Computed values

methylated a-SiO₂ (SiOCH model) with 2.8 Si-CH₃ and 1.4 OH per nm², reaction butanal → C4H8O(CH3)* (in which the surface's Si-C bond parts, with what it took from the surface in brackets), lateral cell area: 1.45 nm² by optB88-vdW//r2SCAN+rVV10 (remark: r2SCAN+rVV10 missed its lab check on barriers; one patch of a glass that a learned potential made; the slab may have a lower form) → activation energy from the adsorbed state 2.83 eV, energy of the transition state with respect to the separated reactants 1.82 eV